Computed values

When the reaction Ru(cymene)(chd) → C16H21Ru* + H* (by C-H scission; Ru(cymene)(chd) = (1,3-cyclohexadiene)(p-cymene)ruthenium) at a full inhibitor layer of acetylacetone (enol) (bound by Hacac → C5H7O2* + ½ H2; 2.5 per nm²), less one molecule per cell, on clean ruthenium (0001) surface (1.57 nm² periodic slab, gas held at 10 Pa) is calculated with transition-state theory on rev-vdW-DF2//r2SCAN+rVV10 (remark: not checked against measurements; the top may be a constrained point on the way into the layer; with estimated vibrations), the Arrhenius activation energy Ea with the adsorbed state as initial state, T = 250 °C is 0.70 eV, the log k (base 10, k in s⁻¹) for the surface reaction from the adsorbed state at 250 °C is 5.6 and the log10 of the reaction probability at 250 °C is -6.0.
When the reaction Mo(PhEt)2 → C16H19Mo* + H* (by C-H scission; Mo(PhEt)2 = bis(ethylbenzene)molybdenum) at a full inhibitor layer of pyridine (bound by pyridine → C5H4N* + ½ H2; 4.7 per nm²), less one molecule per cell, on bare W(110) (1.48 nm² cell, gas at 10 Pa) is calculated with transition-state theory on r2SCAN+rVV10 (remark: not checked against measurements; a spectator ligand has slipped on or left its metal; other bonds change too; the inhibitors move aside, over an unknown barrier; with estimated vibrations), the Arrhenius activation energy Ea with the adsorbed state as initial state, T = 250 °C is 0.81 eV, the base-10 logarithm of the Arrhenius A factor for reaction from the adsorbed precursor state in s⁻¹ at 250 °C is 11.6, the log k (base 10, k in s⁻¹) for the surface reaction from the adsorbed state at 250 °C is 3.9 and the lg(k_rev/s⁻¹), T = 250 °C is 4.6.
We ran transition-state theory on optB88-vdW//r2SCAN+rVV10 on the reaction RuO4 → RuO4* (between the inhibitors) at a full inhibitor layer of 1,2,4-triazole (bound by triazole → C2H2N3* + ½ H2; 5.4 per nm²) on clean copper (111) surface (1.48 nm² periodic slab, gas held at 10 Pa) (remark: not checked against measurements; from a constrained structure, not a true saddle; the inhibitors move aside, over an unknown barrier; the top may be a constrained point on the way into the layer; with estimated vibrations) and found that its Arrhenius activation energy Ea with the adsorbed state as initial state, T = 250 °C is 0.42 eV, its log k (base 10, k in s⁻¹) for the surface reaction from the adsorbed state at 250 °C is 8.0 and its log10 of the reaction probability at 250 °C is -3.9.
We ran transition-state theory on ωB97M-V//r2SCAN+rVV10 on the reaction Hf(NEtMe)4 → HfC12H32N4(H)* (in which the surface's O-H bond parts, with what it took from the surface in brackets; Hf(NEtMe)4 = tetrakis(ethylmethylamido)hafnium) at a full inhibitor layer of butanethiol (bound by BuSH + OH* → C4H9S* + H2O; 3.3 per nm²) on non-crystalline HfO2 with 6.7 surface OH groups per square nanometer (1.19 nm² periodic slab, gas held at 10 Pa) (remark: not checked against measurements; from a constrained structure, not a true saddle; one patch of a glass that a learned potential made; the top may be a constrained point on the way into the layer; with estimated vibrations) and found that its Arrhenius activation energy Ea with the adsorbed state as initial state, T = 250 °C is 0.26 eV, its log k (base 10, k in s⁻¹) for the surface reaction from the adsorbed state at 250 °C is 6.9, its lg(k_rev/s⁻¹), T = 250 °C is 1.4 and its log10 of the forward rate per site in s⁻¹ at 250 °C, ignoring the reverse reaction is -1.1.
When the reaction [C2F3O2]* + MoCl5 → Cl* + [C2F3O2]MoCl4 at a full inhibitor layer of CF3COOH (bound by CF3COOH + OH* → C2O2F3* + H2O; 3.4 per nm²) on non-crystalline SiO2 with 4.1 surface OH groups per square nanometer (1.45 nm² periodic slab, gas held at 10 Pa) is calculated with transition-state theory on r2SCAN+rVV10 (remark: not checked against measurements; one patch of a glass that a learned potential made; the slab has a lower form; with estimated vibrations), the Arrhenius activation energy Ea with the adsorbed state as initial state, T = 400 °C is 1.92 eV, the base-10 logarithm of the Arrhenius A factor for reaction from the adsorbed precursor state in s⁻¹ at 400 °C is 13.2, the log k (base 10, k in s⁻¹) for the surface reaction from the adsorbed state at 400 °C is -1.2, the lg(k_rev/s⁻¹), T = 400 °C is 3.9 and the log10 of the reaction probability at 400 °C is -14.1.
When the reaction C2H3O* + H2O → C2H4O + OH* at a full inhibitor layer of acetic acid (bound by AcOH → C2H3O* + O* + ½ H2; 3.9 per nm²) on bare Mo(110) (1.54 nm² cell, gas at 10 Pa) is calculated with transition-state theory on optB88-vdW//r2SCAN+rVV10 (remark: r2SCAN+rVV10 missed its lab check on layers' densities and losses), the Arrhenius activation energy Ea with the adsorbed state as initial state, T = 250 °C is 0.75 eV, the log k (base 10, k in s⁻¹) for the surface reaction from the adsorbed state at 250 °C is 2.8, the lg(k_rev/s⁻¹), T = 250 °C is 5.4, the Arrhenius activation energy for product desorption into the gas phase at 250 °C is 0.99 eV, the lg(k_des/s⁻¹) for gaseous product desorption, T = 250 °C is 9.0 and the log10 of the reaction probability at 250 °C is -8.5.
We ran transition-state theory on rev-vdW-DF2//r2SCAN+rVV10 on the reaction O-H* + Ru(EtCp)2 → O-Ru(EtCp)* + EtCpH (Ru(EtCp)2 = bis(ethylcyclopentadienyl)ruthenium) at a full inhibitor layer of bis(dimethylamino)dimethylsilane (bound by SiMe2(NMe2)2 + H* → SiC4H12N* + C2H7N; 2.0 per nm²), less one molecule per cell, on amorphous TiO2 with 4.1 OH per nm² (1.46 nm² cell, gas at 10 Pa) (remark: not checked against measurements; from a constrained structure, not a true saddle; one patch of a glass that a learned potential made; with estimated vibrations) and found that its Arrhenius activation energy Ea with the adsorbed state as initial state, T = 250 °C is 1.17 eV, its log k (base 10, k in s⁻¹) for the surface reaction from the adsorbed state at 250 °C is 1.5, its lg(k_rev/s⁻¹), T = 250 °C is 11.7 and its log10 of the reaction probability at 250 °C is -15.8.
When the reaction O-H* + Ru(EtCp)(dmpd) → O-Ru(EtCp)* + Hdmpd (Ru(EtCp)(dmpd) = (2,4-dimethylpentadienyl)(ethylcyclopentadienyl)ruthenium) on non-crystalline Al2O3 with 7.2 surface OH groups per square nanometer (1.11 nm² periodic slab, gas held at 10 Pa) is calculated with transition-state theory on ωB97M-V//r2SCAN+rVV10 (remark: r2SCAN+rVV10 missed its lab check on sticking probabilities; crowded by its periodic images; one patch of a glass that a learned potential made; the slab has a lower form), the Arrhenius activation energy Ea with the adsorbed state as initial state, T = 250 °C is 1.35 eV, the log k (base 10, k in s⁻¹) for the surface reaction from the adsorbed state at 250 °C is -1.3, the lg(k_rev/s⁻¹), T = 250 °C is 9.4 and the log10 of the reaction probability at 250 °C is -7.8.
When the reaction CHO2* + H2O → HCOOH + OH* at a full inhibitor layer of HCOOH (bound by HCOOH + NH2* → CHO2* + NH3; 4.3 per nm²) on NH2/NH-terminated amorphous Si3N4 (4.3 NH2/nm², 4.3 NH/nm²) (1.16 nm² periodic slab, gas held at 10 Pa) is calculated with transition-state theory on ωB97M-V//r2SCAN+rVV10 (remark: r2SCAN+rVV10 missed its lab check on layers' densities and losses; its edge-sharing tetrahedra may be unusually reactive; one patch of a glass that a learned potential made; the slab has a lower form), the Arrhenius activation energy Ea with the adsorbed state as initial state, T = 250 °C is 0.81 eV, the log k (base 10, k in s⁻¹) for the surface reaction from the adsorbed state at 250 °C is 3.1, the lg(k_rev/s⁻¹), T = 250 °C is 7.3 and the log10 of the reaction probability at 250 °C is -8.4.
We ran transition-state theory on r2SCAN+rVV10 on the reaction RuO4 → RuO3* + O* at a full inhibitor layer of butanal (bound by butanal → C4H7O* + ½ H2; 5.6 per nm²) on clean (100) surface of TiN (1.78 nm² periodic slab, gas held at 10 Pa) (remark: not checked against measurements; a higher saddle may lie on the way; each molecule is taken to wait as the bound ion; from a constrained structure, not a true saddle; its electronic state is in doubt; the adsorbed precursor is ionized, so this holds only at about one per cell; the inhibitors move aside, over an unknown barrier; the top may be a constrained point on the way into the layer; with estimated vibrations) and found that its Arrhenius activation energy Ea with the adsorbed state as initial state, T = 250 °C is 0.81 eV, its base-10 logarithm of the Arrhenius A factor for reaction from the adsorbed precursor state in s⁻¹ at 250 °C is 12.1 and its log k (base 10, k in s⁻¹) for the surface reaction from the adsorbed state at 250 °C is 4.2.
When the reaction O-H* + SnCl4 → O-SnCl3* + HCl on amorphous Si2N2O surface terminated with 1.7 NH2, 3.4 OH and 3.4 NH groups per nm² (1.18 nm² periodic slab, gas held at 10 Pa) is calculated with transition-state theory on HSE06-D3(BJ)//r2SCAN+rVV10 (remark: r2SCAN+rVV10 missed its lab check on sticking probabilities; its edge-sharing tetrahedra may be unusually reactive; one patch of a glass that a learned potential made; the slab has a lower form; with estimated vibrations), the Arrhenius activation energy Ea with the adsorbed state as initial state, T = 250 °C is 0.84 eV, the log k (base 10, k in s⁻¹) for the surface reaction from the adsorbed state at 250 °C is 4.4, the lg(k_rev/s⁻¹), T = 250 °C is 11.4 and the log10 of the reaction probability at 250 °C is -2.1.